First-principles data

## Pt(001) on GeO2(110) (rutile structure)
r²SCAN+rVV10 results
equilibrium interfacial distance d$_0$: 1.72 angstrom

## Ru(0001) on ReO3(110) (rhenium trioxide structure)
r²SCAN+rVV10 results
equilibrium interfacial distance d$_0$: 1.24 angstrom